First-principles data

hexagonal CdS
functional: AMSET without the carriers' screening of phonons (r²SCAN's bands fitted to HSE06's, with spin-orbit coupling)
share of polar phonons in the pure crystal's scattering of holes at 600 K: 95 %
ratio of the best axis's peak power factor with holes at 600 K by AMSET to the worst axis's at that doping: 1.1
peak power factor with holes at 600 K by AMSET along the best axis: 12.7 μW/(cm K²)
conductivity with 10¹⁹ holes per cm³ at 600 K by AMSET: 8 S/cm
mobility with 10¹⁹ holes per cm³ at 600 K by AMSET: 5 cm²/(V s)

Cu2CdGeTeS3 (Cm)
functional: AMSET without the carriers' screening of phonons (r²SCAN's bands fitted to HSE06's, with spin-orbit coupling)
share of polar phonons in the pure crystal's scattering of holes at 600 K: 91 %
ratio of the best axis's peak power factor with holes at 600 K by AMSET to the worst axis's at that doping: 3.5
peak power factor with holes at 600 K by AMSET along the best axis: 43.6 μW/(cm K²)
conductivity with 10¹⁹ holes per cm³ at 600 K by AMSET: 28 S/cm
mobility with 10¹⁹ holes per cm³ at 600 K by AMSET: 17 cm²/(V s)

Mg2Ga2Te2S3 (P-3m1)
functional: AMSET without the carriers' screening of phonons (r²SCAN's bands fitted to HSE06's, with spin-orbit coupling)
share of polar phonons in the pure crystal's scattering of holes at 600 K: 98 %
ratio of the best axis's peak power factor with holes at 600 K by AMSET to the worst axis's at that doping: 715.5
peak power factor with holes at 600 K by AMSET along the best axis: 8.0 μW/(cm K²)
conductivity with 10¹⁹ holes per cm³ at 600 K by AMSET: 40 S/cm
mobility with 10¹⁹ holes per cm³ at 600 K by AMSET: 25 cm²/(V s)

Sn2SeS (Pmn21), temperature: 600, bands: hse06, carriers: holes, doping: 19
functional: AMSET without the carriers' screening of phonons (r²SCAN's bands fitted to HSE06's, with spin-orbit coupling)
share of polar phonons in the pure crystal's scattering of holes at 600 K: 86 %
rate at which polar phonons scatter holes in the pure crystal at 600 K: 107.1 per ps
Seebeck coefficient with 10¹⁹ holes per cm³ at 600 K by AMSET: 366 μV/K

CuInSiS4 (I-4)
functional: AMSET without the carriers' screening of phonons (r²SCAN's bands fitted to HSE06's, with spin-orbit coupling)
share of polar phonons in the pure crystal's scattering of holes at 600 K: 94 %
ratio of the best axis's peak power factor with holes at 600 K by AMSET to the worst axis's at that doping: 1.4
peak power factor with holes at 600 K by AMSET along the best axis: 10.1 μW/(cm K²)
conductivity with 10¹⁹ holes per cm³ at 600 K by AMSET: 4 S/cm
mobility with 10¹⁹ holes per cm³ at 600 K by AMSET: 3 cm²/(V s)

MgBeSi2P4 (I-4)
functional: AMSET without the carriers' screening of phonons (r²SCAN's bands fitted to HSE06's, with spin-orbit coupling)
share of polar phonons in the pure crystal's scattering of holes at 600 K: 81 %
ratio of the best axis's peak power factor with holes at 600 K by AMSET to the worst axis's at that doping: 1.1
peak power factor with holes at 600 K by AMSET along the best axis: 41.4 μW/(cm K²)
conductivity with 10¹⁹ holes per cm³ at 600 K by AMSET: 40 S/cm
mobility with 10¹⁹ holes per cm³ at 600 K by AMSET: 25 cm²/(V s)

PbGe3Se4 (Pm)
functional: AMSET without the carriers' screening of phonons (r²SCAN's bands fitted to HSE06's, with spin-orbit coupling)
share of polar phonons in the pure crystal's scattering of holes at 600 K: 87 %
ratio of the best axis's peak power factor with holes at 600 K by AMSET to the worst axis's at that doping: 4.1
peak power factor with holes at 600 K by AMSET along the best axis: 12.2 μW/(cm K²)
conductivity with 10¹⁹ holes per cm³ at 600 K by AMSET: 15 S/cm
mobility with 10¹⁹ holes per cm³ at 600 K by AMSET: 9 cm²/(V s)

Ga4GeAs2Se (I-42m)
functional: AMSET without the carriers' screening of phonons (r²SCAN's bands fitted to HSE06's, with spin-orbit coupling)
share of polar phonons in the pure crystal's scattering of holes at 600 K: 87 %
ratio of the best axis's peak power factor with holes at 600 K by AMSET to the worst axis's at that doping: 1.0
peak power factor with holes at 600 K by AMSET along the best axis: 41.3 μW/(cm K²)
conductivity with 10¹⁹ holes per cm³ at 600 K by AMSET: 85 S/cm
mobility with 10¹⁹ holes per cm³ at 600 K by AMSET: 53 cm²/(V s)

K2TeSe3 (P21/c)
functional: AMSET without the carriers' screening of phonons (r²SCAN's bands fitted to HSE06's, with spin-orbit coupling)
share of polar phonons in the pure crystal's scattering of holes at 600 K: 96 %
ratio of the best axis's peak power factor with holes at 600 K by AMSET to the worst axis's at that doping: 1.5
peak power factor with holes at 600 K by AMSET along the best axis: 0.2 μW/(cm K²)
conductivity with 10¹⁹ holes per cm³ at 600 K by AMSET: 0.00 S/cm
mobility with 10¹⁹ holes per cm³ at 600 K by AMSET: 0.0 cm²/(V s)

CdGaSbTe (R3m)
functional: AMSET without the carriers' screening of phonons (r²SCAN's bands fitted to HSE06's, with spin-orbit coupling)
share of polar phonons in the pure crystal's scattering of holes at 600 K: 90 %
ratio of the best axis's peak power factor with holes at 600 K by AMSET to the worst axis's at that doping: 1.4
peak power factor with holes at 600 K by AMSET along the best axis: 24.5 μW/(cm K²)
conductivity with 10¹⁹ holes per cm³ at 600 K by AMSET: 129 S/cm
mobility with 10¹⁹ holes per cm³ at 600 K by AMSET: 81 cm²/(V s)

KGe (I41/acd)
functional: AMSET without the carriers' screening of phonons (r²SCAN's bands fitted to HSE06's, with spin-orbit coupling)
share of polar phonons in the pure crystal's scattering of holes at 600 K: 99 %
ratio of the best axis's peak power factor with holes at 600 K by AMSET to the worst axis's at that doping: 1.3
peak power factor with holes at 600 K by AMSET along the best axis: 1.5 μW/(cm K²)
conductivity with 10¹⁹ holes per cm³ at 600 K by AMSET: 5 S/cm
mobility with 10¹⁹ holes per cm³ at 600 K by AMSET: 3 cm²/(V s)

chalcopyrite AgGaTe2
functional: AMSET without the carriers' screening of phonons (r²SCAN's bands fitted to HSE06's, with spin-orbit coupling)
share of polar phonons in the pure crystal's scattering of holes at 600 K: 92 %
ratio of the best axis's peak power factor with holes at 600 K by AMSET to the worst axis's at that doping: 1.1
peak power factor with holes at 600 K by AMSET along the best axis: 19.4 μW/(cm K²)
conductivity with 10¹⁹ holes per cm³ at 600 K by AMSET: 69 S/cm
mobility with 10¹⁹ holes per cm³ at 600 K by AMSET: 43 cm²/(V s)